Computed values

Crystal	Space group	System	Functional	Remark	Result
bare Ru(0001) slab	-	reaction BuNH2 → C4H10N* + H* (by C-H scission; BuNH2 = butylamine), lateral cell area: 1.01 nm²	r2SCAN+rVV10	not checked against measurements	ΔEr for forming the adsorbed products from the non-interacting reactants -2.12 eV
α-cristobalite SiO2(101) with 4.9 OCH3 per nm²	-	recoil ejection of O(CH3) from the surface, kick along the outward normal to the group O(CH3) as a whole, which has 1 O-Si bond to the surface and whose O lies 1.83 Å below the highest atom, 1.63 nm² cell at 0 K, one trajectory after a recoil of 7.224 eV	r2SCAN molecular dynamics	-	kinetic energy of O(CH₃) along the surface normal at t = 7.94 fs 5.43 eV; kinetic energy of O(CH₃) along the surface normal at t = 18.71 fs 2.96 eV; kinetic energy of O(CH₃) along the surface normal at t = 32.19 fs 1.23 eV; kinetic energy of O(CH₃) along the surface normal at t = 54.69 fs 0.52 eV; kinetic energy of O(CH₃) along the surface normal at t = 89.19 fs 0.25 eV; kinetic energy of O(CH₃) along the surface normal at t = 132.69 fs 0.19 eV
AlP	#216	Sb_P at the ISF on the (111) plane, defect charge of 0	r2SCAN (VASP)	-	relaxation volume at a bulk-like site far from the fault plane 15.0 Å³
polar o-phase ZrO₂ with Ce on 12.5% of cation sites, the dopants occupying neighbouring cation planes one after another, perpendicular to the Pca2_1 c axis	-	cell and ions relaxed to zero stress, Zr₂₈Ce₄O₆₄ cell, single-domain state, 1 along the long axis, 3 along P measured from the fluorite phase	LDA	not checked against measurements	piezoelectric charge constant d33 -4.2 pm/V; piezoelectric charge constant d31 1.7 pm/V; piezoelectric charge constant d32 -3.9 pm/V; piezoelectric charge constant d15 0.1 pm/V; piezoelectric charge constant d24 9.7 pm/V; d33,f piezo coefficient of a clamped thin film (c-axis direction) -5.07 pm/V
ZnO	-	N in an interstitial position (Nᵢ), charge +2, spin 1/2, about Cs symmetry, nucleus: Zn with 3 O at 1.89 to 1.96 Å and 1 N at 1.97 Å, 1.97 Å from the atom with the most spin	PBEsol on HSE06 geometries	this charge is never the stable one; the isotropic part lacks core polarization	⁶⁷Zn isotropic hyperfine interaction A_iso -11.3 MHz; ⁶⁷Zn dipolar hyperfine coupling T (A∥ = a_iso + 2T) 0.76 MHz
F-terminated m-HfO₂(1̄11) (18.3 F nm⁻²)	-	ligand transfer F* + SOCl2 → Cl* + SOFCl, which hands Cl to a top Hf atom (originally bonded to 5 F and 3 O), lateral cell area of 1.31 nm²	r2SCAN+rVV10	other bonds change too; the starting site has a lower form; the surface is metastable, as it has a lower form	Bader charge of the reacting Hf atom at the transition state 2.73 e; Bader charge of the reacting F atom at the transition state -0.68 e; Bader charge of the reacting S atom at the transition state 1.98 e; Bader charge of the reacting Cl atom at the transition state -0.59 e
isolated system of one neutral fluorine atom and one neutral cesium atom	-	lowest electronic state found, relative to the separated-atom limit	scalar-relativistic CCSD(T)	not checked against measurements	pair potential V(r) at r = 1.1 Å 46.37 eV; pair potential V(r) at r = 1.2 Å 27.44 eV; pair potential V(r) at r = 1.3 Å 15.93 eV; pair potential V(r) at r = 1.4 Å 8.759 eV; pair potential V(r) at r = 1.5 Å 4.107 eV; pair potential V(r) at r = 1.6 Å 0.968 eV
Si(NHSiH₃)F₂-NHSiH₃ cluster model of silicon nitride at the third transition state of Si–N cleavage by HF₂⁻(aq)	-	3 further explicit waters, etchant at 1 mol/L, associative path; at this point: Si-F forms	B3LYP-D4/C-PCM	-	Si-N bond distance (bond to the leaving group) 1.724 Å; imaginary-mode frequency νi (magnitude) 85 cm-1; Si-F distance (forming bond) 2.750 Å; angle between the forming bond and the leaving-group bond 176 °
gas-phase reaction Mo(OEt)4 → Mo(OH)(OEt)3 + C2H4	-	-	ωB97M-V//PBE0-D3(BJ)	not checked against measurements	enthalpy of activation, ΔH‡, at T = 298 K for one step 259.2 kJ mol⁻¹; Δ‡G (one step, 298 K, 1 bar) 256 kJ mol⁻¹; Δ‡G (one step, 500 K, 1 bar) 254 kJ mol⁻¹; Δ‡G (one step, 700 K, 1 bar) 252 kJ mol⁻¹
H-passivated AlN(0001)	-	reaction SiH4(g) + H* → SiH3* + H2(g) (exchange with a surface group; the molecule's H atom bonds to the surface group's H atom, and the rest of the molecule stays on the surface) at a surface Al atom, H coverage of 3/4 monolayer, surface supercell of 1.00 nm²	HSE06-D3(BJ)//r2SCAN+rVV10	not checked against measurements	adsorption energy before reaction (negative if bound) -1.00 eV; reaction energy from separated reactants to separated products -0.56 eV; ΔE_rxn from the separated reactants to the adsorbed products, prior to desorption -1.00 eV; energy of desorption of the gaseous product 0.44 eV
Al(CH₃)₃Cl* → Al(CH₃)₃* + Cl* on W(110)	-	-	RPBE//rev-vdW-DF2	a bond is so stretched that an adsorbate may be little more than its pieces; the barrier may be far too high, as the path may not begin at the reactant's lowest pose; further bonds break past the saddle	reaction barrier measured from the adsorbed reactant 1.04 eV
Gd:ZrO₂ in the antipolar Pbca phase, 6.25 cation% Gd, with compensating V_O on 1.56% of O sites	-	Zr₃₀Gd₂O₆₃ SQS supercell, one configuration, matched to the polar phase's (001) plane at -1% biaxial strain, own lowest-energy orientation	r2SCAN+rVV10	not checked against measurements	energy referenced to the polar Pca21 film -11.8 meV per formula unit
the gas-phase dissociative electron attachment e⁻ + HfCl2(NH2)2 → HfCl(NH2)2⁻ + Cl	-	-	CCSD(T)//ωB97X-D3(BJ)	not checked against measurements	thermochemical threshold Eth(0 K) 4.60 eV
hydroxylated hexagonal La₂O₃(0001) (10.0 OH/nm²)	-	reaction O-H* + SiMe3(NMe2) → O-SiMe3* + HNMe2 (SiMe3(NMe2) = (dimethylamino)trimethylsilane), lateral cell area: 1.20 nm²	HSE06-D3(BJ)//r2SCAN+rVV10	not checked against measurements; the slab has a lower form; the surface has many forms, and lower ones may exist	ΔEr for forming the adsorbed products from the non-interacting reactants -2.04 eV; reaction energy from the separated reactants to the separated products -1.31 eV; energy required to desorb the gaseous product 0.73 eV
the reaction 2 Al(C2H5)3(g) + 1/2 [Cu(Me-amd)]2(g) → CuAl2(s) + CH3CHNCH3(g) + 6 C2H4(g) + HCN(g) + 7/2 H2(g)	-	Me-amd: N,N'-dimethylacetamidinate	r2SCAN+rVV10//rev-vdW-DF2	this method missed its lab check, putting depositions too far uphill	reaction energy from total electronic energies 6.93 eV; ΔG at 200 °C with each gas at 1 bar 0.09 eV; ΔG at 300 °C with each gas at 1 bar -1.11 eV; ΔG at 400 °C with each gas at 1 bar -2.30 eV
sinoite (Si₂N₂O)	-	Si-site Bi (Bi_Si), charge +1, atom: O with 1 Si at 1.66 Å and 1 Bi at 1.99 Å, 2.0 Å from the defect	HSE06 ΔSCF on r2SCAN geometries	such values missed their lab check	ΔEB(O 1s) relative to the perfect crystal 0.48 eV
4H-SiC	-	H in an interstitial position paired with a native C interstitial (Hᵢ–Cᵢ), 4H polytype, charge 0, spin 1/2, about Cs symmetry, nucleus: Si with 4 C at 1.81 to 1.89 Å, 2.59 Å from the atom with the most spin, mean of 2 alike	DD-PBE0 on HSE06 geometries	-	spin-up minus spin-down electron count in the atom's Voronoi cell 0.033 electrons
amorphous multicomponent oxide with In, Ga and Zn cations in a mole ratio of 3:1:1	-	O atom (bonded to 4 In; 2.82 Å from the defect) at an O vacancy (charge 0; the missing O was bonded to 3 In; nearest metals In at 1.9 Å, In at 1.9 Å, In at 2.0 Å, Ga at 3.5 Å and In at 3.8 Å)	HSE06 on r2SCAN geometries	such values missed their lab check; a learned potential made the glass	electric quadrupole coupling constant C_Q of the O-17 nucleus -3.18 MHz
Si₀.₅Ge₀.₅(100)-2×1 capped with one Cl per dimer atom	-	etch step (*Ge)2GeCl2 + Cl2(g) → (*Ge)GeCl3 + *GeCl (Cl2 breaking the Ge-Ge back bond; once the site has reacted with 1 Cl2), at a site where one Ge atom starts bonded to Cl at 2.14, Cl at 2.25, Ge at 2.43, Ge at 2.53 Å, 1.22 nm² cell	ωB97M-V//r2SCAN+rVV10 with a CCSD(T) cluster correction	not checked against measurements; includes the strain of a crowded layer; one random arrangement of the alloy	adsorption energy before reaction (negative if bound) -0.18 eV; reaction energy relative to the separated reactants -2.29 eV
amorphous multicomponent oxide with In, Ga and Zn cations in a mole ratio of 4:2:3	-	O atom (of those within 4 Å) whose 1s level changes most at an O vacancy (charge 0)	LAK with a full core hole on r2SCAN geometries	such values missed their lab check; a learned potential made the glass; some sites may ionize in a larger cell; some sites include a lasting rearrangement of the glass	15-site average of the O K-shell photoabsorption threshold Eth (0.25 Mb crossing, 1 eV smearing, calibrated to the experimental ZnO peak position) 531.38 eV; O K-edge XAS leading-edge position at a cross section of 0.25 Mb, minimum over 15 absorbing sites, with 1 eV broadening and energies calibrated to the measured ZnO peak 530.77 eV; oxygen K-edge X-ray absorption threshold, highest of 15 sites, taken where the cross section reaches 0.25 Mb with 1 eV broadening and calibration against the measured peak of ZnO 532.40 eV; 1σ(E_onset) for O K-edge absorption over 15 sites 0.44 eV; E_centroid (O K-edge XAS, 528–548 eV, 1 eV broadening, calibrated to expt. ZnO peak, avg. of 15 sites) 538.43 eV; center of gravity of the O K-edge absorption spectrum between 528 and 548 eV (broadened by 1 eV, calibrated against the measured peak of ZnO, lowest of 15 sites) 537.99 eV
ferroelectric Pca2_1 Hf₀.₅Zr₀.₅O₂(001) film sandwiched between W(110) electrodes under short-circuit conditions	-	8 cation planes thick, ordered alloy, bcc W strained to fit the film, abrupt single-domain model, polarization counted from cubic fluorite, with 1 O added for each outermost cation at its top interface, polarized toward the top interface, planes counted from the interface that the polarization points away from	r2SCAN+rVV10	not checked against measurements	cation–anion polar displacement along the film normal in cation plane 8 0.27 Å
TiRh₃	#221	-	LAK	not checked against measurements	total Fermi surface area, summed over both spins 42.1 Å⁻²; ⟨vF⟩ 5.72 ×10⁵ m/s; density of states at the Fermi level 0.756 states/(eV atom)
the reaction HCl* → Cl* + H* on Ir(111) precovered with 5.8 CO per nm²	-	1.03 nm² cell	harmonic transition-state theory on RPBE//rev-vdW-DF2	-	log10 kb (s⁻¹ per site, unit coverages) at 300 °C 6.3
TaN	#187	one B atom captured by the N monovacancy, B coordinated by 6 Ta	r2SCAN	rough, from a coarse k-mesh	V_rel 3.8 Å³
low-density amorphous InGaZnO₄ (4.75 g/cm³)	-	O atom (bonded to 1 In, 1 Ga and 1 Zn; 3.59 Å from the defect) at interstitial H (charge -1; as H on metal; nearest metals In at 1.7 Å, In at 3.0 Å, Ga at 3.2 Å, In at 3.3 Å and Zn at 3.6 Å)	LAK on r2SCAN geometries	such values missed their lab check; a learned potential made the glass; usually not the lowest form at this charge	electric quadrupole coupling constant C_Q of the O-17 nucleus -4.64 MHz
gas-phase reaction IrCp(cod) → Ir(cod) + Cp	-	cod: 1,5-cyclooctadiene	a collision-limit estimate on PBE0-D3(BJ)	not checked against measurements	log10 of the upper-bound first-order rate constant (s⁻¹) in the high-pressure limit at 200 °C -30.9; log10 of the upper-bound first-order rate constant (s⁻¹) in the high-pressure limit at 300 °C -21.9; log10 of the upper-bound first-order rate constant (s⁻¹) in the high-pressure limit at 400 °C -15.6
amorphous multicomponent oxide with In, Ga and Zn cations in a mole ratio of 2:1:1	-	O atom (neighbours Ga at 1.92 Å (which has 5 O), In at 2.05 Å (5 O), In at 2.16 Å (6 O); 2.69 Å from the defect) at interstitial H (charge -1; as H on metal; nearest metals Zn at 1.5 Å, Ga at 2.1 Å, In at 2.6 Å, In at 3.2 Å and Ga at 3.5 Å)	LAK ΔSCF on r2SCAN geometries	not checked against measurements; a learned potential made the glass; usually not the lowest form at this charge; without the cell's charged background, about 0.2 eV higher per unit of positive charge	XPS chemical shift ΔEb of the O 1s level relative to its mean in the defect-free film -0.37 eV
OH/NH-covered β-Si₃N₄(0001), with 6.0 OH nm⁻² and 6.0 NH nm⁻²	-	reaction O-H* + HfCp(NMe2)3 → O-Hf(NMe2)3* + CpH (HfCp(NMe2)3 = (cyclopentadienyl)tris(dimethylamido)hafnium), lateral cell area: 1.50 nm²	r2SCAN+rVV10	this method missed its lab check on barriers; an approximate top, which may be no true saddle; the slab has a lower form	activation barrier from the adsorbed state 1.09 eV; energy of the transition state with respect to the separated reactants 0.34 eV
H interstitial in an amorphous Ga-Zn mixed oxide (Ga:Zn = 5:1 by moles of metal)	-	S7 (174-atom structural model)	HISS + transition-state theory with r2SCAN prefactors	a learned potential made the glass; the activation energy is too high, to judge by measurements	activation energy of the defect diffusion coefficient, charge +1, 100–400 °C 1.36 eV; log₁₀(D₀ / cm² s⁻¹) for charge state +1, 100–400 °C -1.2
C2 on the Ni/Si-terminated NiSi(010) surface (b < a < c setting)	-	-	rev-vdW-DF2	the surface itself rearranges	Bader net charge Q_ads -1.76 e; work function change upon adsorption at one adsorbate per 1.16 nm² -0.04 eV; harmonic ν_max of the adsorbate 1605 cm-1
bare RuAl(110)	-	surface Ru atom (bonded to 6 Al and 4 Ru, and to C and Ru of the adsorbate; 0.1 Å above the adsorbate-free surface's top heavy atom) beside reacted RuCp2 (split into C10H9Ru (on Al and Ru) and H (on Ru)), coverage 1.00 per nm²	r2SCAN ΔSCF on r2SCAN+rVV10 geometries	its lab check passed, but had no case like this; its calibration, in a metal, may not carry over; other products may be lower	binding energy Eb of the ruthenium 3d5/2 level with respect to the Fermi energy after calibration to one experimental line 278.81 eV
hydrogen-containing Σ = 7 (321)[1̄11] symmetrical tilt boundary in face-centred cubic Rh	-	interstitially segregated, 3.7 solute atoms per square nanometre	r2SCAN	-	minimum H-Rh internuclear distance 1.79 Å; q_Bader(H solute) -0.10 e; extra boundary-normal displacement of the grains compared with the clean boundary (positive = expansion) 0.08 Å